DFT results

optB86b-vdW gives La2Ni3AuAs4 (P-4m2, #115) a density of states within about 0.4 eV of the Fermi level of 0.461 states/eV per atom.